DFT results

DFT-LDA predicts that Ca4GeSe6Sn (C2/m) (remark: doubtful: it includes the strain energy of another functional's geometry) has a ΔH_f of -1.46 eV/atom. PET-OMat-S (machine-learned potential) predicts that Cu2InSn (Pmc21) has a ΔH_f of 0.02 eV/atom. HSE gives Mo2Nb3Ru2 (R-3m) a ΔH_f of -0.04 eV/atom. MS0 predicts that Cd3Zr (Pm-3m) has a ΔH_f of -0.17 eV/atom.